Q: What does PBEsol give for the (130) surface plane of TiV₁₁Ga₃Si (titanium vanadium gallium silicide) in #8?
A: The surface energy is 2.5 J/m2.

Q: What does r2SCAN+rVV10 give for the (701) surface of Cs2NiTe2 in Pnnm (no spin)?
A: The surface energy is 0.3 J/m2.

Task: estimate the r2SCAN result for the (331) surface plane of BeAlB (beryllium aluminum boride) in #216.
Answer: surface energy 1.9 J/m2

Task: estimate the r2SCAN result for the (21-31) surface plane of Y-Mn-Co compound YMnCo₄ in #187.
Answer: surface energy 2.1 J/m2

Q: What does r2SCAN give for the (001) surface of HgCl2 in Pnnm?
A: The surface energy is 0.1 J/m2.

Task: estimate the r2SCAN result for the (041) surface of Ta2Nb6B in Cmcm.
Answer: surface energy 2.6 J/m2

Q: What does r2SCAN give for a (10-11)-oriented BaSr₂PN surface in #194 (remark: perhaps lowered by a distortion)?
A: The surface energy is 0.6 J/m2.

Q: What does r2SCAN give for a (100)-oriented Li₂Ba₄SrGa₂P₄H₂S₂ surface in #44?
A: The surface energy is 1.1 J/m2.

Q: What does r2SCAN+rVV10 give for the (210) surface plane of K₂NaAlH₆ (potassium sodium aluminum hydride) in #225?
A: The surface energy is 0.6 J/m2.

Q: What does r2SCAN+rVV10 give for the (01-12) surface plane of Ag₂Sn₂Te₃ (silver tin telluride) in #166?
A: The surface energy is 0.4 J/m2.

Task: estimate the r2SCAN result for the (111) surface plane of Rh₂InP (rhodium indium phosphide) in #59.
Answer: surface energy 1.3 J/m2

Task: estimate the r2SCAN result for a (100)-oriented Li₂SrGeS₄ surface in #121.
Answer: surface energy 0.5 J/m2

Q: What does r2SCAN give for a (01-18)-oriented Na₂YScSeS₃ surface in #160?
A: The surface energy is 0.5 J/m2.

Q: What does r2SCAN give for the (111) surface plane of Sc-Pt-Au compound Sc₄PtAu₃ in #229?
A: The surface energy is 1.4 J/m2.

In experiments on FeO(OH) (lepidocrocite (γ), Cmcm), the mean surface energy is 0.62 J/m² (surface enthalpy, unhydrated surface).
Q: What does r2SCAN+rVV10 give for the (01-12) surface plane of FeO(OH) (iron(III) oxyhydroxide) in #160 (remark: may be polar)?
A: The surface energy is 1.0 J/m2.

Q: What does r2SCAN give for a (001)-oriented SnGeAs₃P surface in #3?
A: The surface energy is 0.6 J/m2.

Q: What does r2SCAN+rVV10 give for the (110) surface plane of Ba₂AgP (barium silver phosphide) in #225?
A: The surface energy is 0.6 J/m2.

Task: estimate the r2SCAN result for the (301) surface plane of SrAc₂O₄ (strontium actinium oxide) in #122.
Answer: surface energy 1.0 J/m2

Q: What does r2SCAN+rVV10 give for the (10-17) surface of GeSb2Te in R3m?
A: The surface energy is 0.4 J/m2.

Task: estimate the r2SCAN result for the (20-1) surface plane of BeAl₂Ta₂O₉ (beryllium aluminum tantalum oxide) in #9.
Answer: surface energy 1.1 J/m2

Q: What does r2SCAN+rVV10 give for the (116) surface plane of Ba₄ZnGaN₄ (barium zinc gallium nitride) in #141?
A: The surface energy is 0.5 J/m2.

Q: What does PBEsol give for a (10-17)-oriented La₂MgSi₂S₂ surface in #166?
A: The surface energy is 0.7 J/m2.

Task: estimate the r2SCAN+rVV10 result for the (112) surface plane of InSn₂Cl₅ (indium tin chloride) in #140.
Answer: surface energy 0.2 J/m2

Q: What does r2SCAN+rVV10 give for a (100)-oriented Ca₄Sb₂S surface in #122?
A: The surface energy is 0.7 J/m2.